Calculated properties

CaPd4Ga8 [I4/mmm]; r2SCAN; electric field gradient Vzz at Ca 1.28 ×10²¹ V/m²; (Vxx − Vyy)/Vzz at the Ca site 0.00; abs(CQ) for Ca 1.27 MHz; highest zero-field quadrupole resonance frequency of the Ca nuclei 0.271 MHz; electric field gradient Vzz at Pd -3.90 ×10²¹ V/m²; (Vxx − Vyy)/Vzz at the Pd site 0.22
Ba6P2NBr3 [C2/m]; r2SCAN+rVV10; average Bader volume per Ba atom 29.2 Å³; average Bader volume per P atom 41.5 Å³; average Bader volume per N atom 23.6 Å³; average Bader volume per Br atom 42.5 Å³
Fe6NiRh5 [Immm]; r2SCAN; DOS at the Fermi level 0.85 per eV per atom
Ni4AuIn [F-43m]; r2SCAN+SOC; local orbital moment on Ni for spin quantisation along the a axis 0.038 Bohr magnetons
Cs2LiTiCl6 [Immm]; r2SCAN+U+rVV10; me* 3.90 mₑ
K3MnF6 [P2_1/c]; r2SCAN+U; shear elastic modulus 9.3 GPa; Young's modulus 25.8 GPa; Poisson's ratio 0.39; mass density 2.88 g/cc; incompressibility K 39.5 GPa; universal anisotropy 5.0
RbMgPuTe3 [P2_1/m]; r2SCAN+rVV10; closest Mg–Te contact distance 2.73 Å; closest Pu–Te contact distance 3.10 Å; closest Rb–Te contact distance 3.64 Å
KNaCa2Bi2 [P4mm]; r2SCAN+rVV10; electric field gradient Vzz at K -0.12 ×10²¹ V/m²; (Vxx − Vyy)/Vzz at the K site 0.00; abs(CQ) for K 0.175 MHz; highest zero-field quadrupole resonance frequency of the K nuclei 0.087 MHz; electric field gradient Vzz at Na -0.47 ×10²¹ V/m²; (Vxx − Vyy)/Vzz at the Na site 0.00
Zr3NbSb [C2/m]; r2SCAN; mean atoms-in-molecules (AIM) charge on Zr 0.67 e; mean atoms-in-molecules (AIM) charge on Nb -0.57 e; mean atoms-in-molecules (AIM) charge on Sb -1.42 e
Ag4RhF7 [F-43m]; r2SCAN; bulk modulus K 66 GPa
Ti4Mo2Au3C3 [C2/c]; r2SCAN; calculated band gap 0.00 eV
TlCuHfSe3 [Cmcm]; r2SCAN; ratio of bulk modulus to shear modulus 1.75; longitudinal speed of sound 3.05 km/s; transverse elastic wave velocity vt 1.74 km/s; average sound velocity 1.93 km/s; Debye temperature (ΘD) 200 K; κ_min 0.44 W/(m K)
C9H14ClNO4 [P-1]; r2SCAN+rVV10; shear elastic modulus 6.4 GPa; Young's modulus 16.3 GPa; Poisson's ratio 0.28; mass density 1.54 g/cc; incompressibility K 11.7 GPa; universal anisotropy 1.5
ZnInGaTeSe3 [P1]; r2SCAN+rVV10; electron effective mass at 26° from the a axis 0.15 mₑ; electron effective mass me* (22° off the b-axis) 0.15 mₑ; effective mass of electrons at an angle of 13° to the normal of the ab plane 0.24 mₑ
UVP [Pnma]; r2SCAN; U 6d partial density of states at the Fermi level per eV per U atom 0.25; U 5f partial density of states at the Fermi level per eV per U atom 1.37; V 3d partial density of states at the Fermi level per eV per V atom 0.80; P 3p partial density of states at the Fermi level per eV per P atom 0.052
W2RhIr5 [Amm2]; r2SCAN; free-carrier plasma frequency 4.66 eV; rms Fermi velocity ⟨v_F²⟩^(1/2) 4.71 ×10⁵ m/s; bulk resistivity × electron mean free path 11.4 ×10⁻¹⁶ Ω m²; smallest principal plasma frequency 4.49 eV; largest principal value of ωp 4.78 eV; best-axis ρλ 10.8 ×10⁻¹⁶ Ω m²
Yb5Ni4Sn10 [P4/mbm]; r2SCAN; DOS at the Fermi level 0.74 per eV per atom
ZrCoAl5 [P4/mmm]; r2SCAN; L* value 73; CIE a* 3; colour coordinate b* -3; metric chroma C*ab 5
C16H32Cl2Ga2N2O2 [P-1]; r2SCAN+rVV10; abs(CQ) for Ga 97.5 MHz; highest zero-field quadrupole resonance frequency of the Ga nuclei 50.4 MHz; electric field gradient Vzz at O -13.3 ×10²¹ V/m²; (Vxx − Vyy)/Vzz at the O site 0.84; abs(CQ) for O 8.21 MHz; highest zero-field quadrupole resonance frequency of the O nuclei 2.23 MHz
Ba5InGe2 [I4/mcm]; r2SCAN (remark: metallic, and in good metals electrons carry most of the heat); ratio of bulk modulus to shear modulus 1.68; longitudinal speed of sound 2.92 km/s; transverse elastic wave velocity vt 1.68 km/s; average sound velocity 1.87 km/s; Debye temperature (ΘD) 161 K; κ_min 0.29 W/(m K)
BaAgIrF6 [P312]; r2SCAN; electric field gradient Vzz at F 13.5 ×10²¹ V/m²; (Vxx − Vyy)/Vzz at the F site 0.31
UOIBr2 [C2/m]; r2SCAN+rVV10; calculated minimum direct band gap 0.79 eV; bandgap calculated with spin–orbit coupling (SOC) 0.54 eV
SeF [P1]; r2SCAN+rVV10; linear pressure coefficient of Eg -238 meV/GPa; calculated band-gap deformation potential dE_g/d ln V 2.52 eV; calculated dE_g^dir/d ln V 2.26 eV; incompressibility K 10.6 GPa
C20H14Br4N6O6 [P-1]; r2SCAN+SOC; r2SCAN Eg w/ SOC 1.81 eV
ScNi9Sb2 [P4/mmm]; r2SCAN; width of the hyperbolic region 0.00 eV; average interband ε₂ between 800 and 2500 nm 53
K6InSb3 [P1], 121Sb Mössbauer spectroscopy; r2SCAN+rVV10; mean isomer shift δ with respect to InSb 0.70 mm/s
C12H30IKN6O6 [R-3]; r2SCAN+rVV10; density of states effective mass for electrons 0.70 mₑ; electron effective density of states (Nc) at 300 K 1.5e+19 per cm³; energy offset of the second conduction band from the first 1.35 eV; hole effective mass mp* 9.7 mₑ; density of states effective mass of holes 14 mₑ; VB effective density of states at 300 K 1.3e+21 per cm³
TiTa14Cr [Cmmm]; r2SCAN; formation energy 0.05 eV/atom
Na2TiO3 [C2/c]; r2SCAN; linear pressure coefficient of Eg 9.4 meV/GPa; calculated band-gap deformation potential dE_g/d ln V -0.71 eV; calculated dE_g^dir/d ln V -0.95 eV; incompressibility K 75.4 GPa
BaScP [P4/nmm]; r2SCAN+rVV10; average interband ε₂ between 800 and 2500 nm 15
La3Mg2Co [Cmmm]; r2SCAN; calculated band gap 0.00 eV
AuGaAl [P4/nmm]; r2SCAN; Fermi-level DOS including spin-orbit effects 0.30 per eV per atom